DFT results

Y2Co(SO4)2(TeO3)2 in P-1
functional: r2SCAN+U
computed minimum direct energy gap: 3.72 eV
computed electronic band gap Eg with SOC included: 3.65 eV

cadmium nickel fluoride CdNiF4 in Cmmm
functional: HSE
computed minimum direct energy gap: 4.80 eV

K3NaP2O7 in C2221
functional: HSE
computed minimum direct energy gap: 6.44 eV
computed electronic band gap Eg with SOC included: 6.41 eV

SrYb4Si5O17 in P21/m
functional: r²SCAN
computed minimum direct energy gap: 0.93 eV
computed electronic band gap Eg with SOC included: 0.77 eV